Calculated properties

With HSE06+D3, we obtain for C8O4Se2 in Pnnm, orthorhombic (under an applied pressure of 1 GPa) a calculated E_gap of 2.08 eV.

Calculations on Pb3MgS4 in Cmmm, orthorhombic with DFT-LDA (remark: doubtful: it includes the strain energy of another functional's geometry) yield a formation enthalpy of -0.94 eV/atom.